DFT results

Calculations on the gas-phase reaction WO2HI → WO2 + HI with PBE0-D3(BJ) (remark: not checked against measurements) yield a reaction enthalpy at 298 K of 371.0 kJ mol⁻¹ and a molar reaction entropy Δ_rS_m at 298 K and 1 bar of 139 J/(mol K). Calculations on the reaction of Nb(CH$_3$)$_3$Cl$_2$ with HCl to form Nb(CH$_3$)$_2$Cl$_3$ and CH$_4$ in the gas phase with PBE0-D3(BJ)//ωB97X-D3(BJ) (remark: the same calculation in ωB97M-V missed its lab check on transition metals' reaction enthalpies) yield an enthalpy of reaction at 298 K of -152.1 kJ mol⁻¹. Calculations on the gas-phase reaction RuCl4 → RuCl3 + Cl with rev-vdW-DF2//PBE0-D3(BJ) (remark: not checked against measurements; a ground state's spin is unsure) yield a reaction enthalpy at 298 K of 291.4 kJ mol⁻¹. Calculations on the gas-phase ligand exchange Ta(CH3)3Cl2 + AlH3 → TaH(CH3)3Cl + AlH2Cl with r2SCAN-D4//ωB97X-D3(BJ) (remark: not checked against measurements) yield an enthalpy of reaction at 298 K of 20.5 kJ mol⁻¹.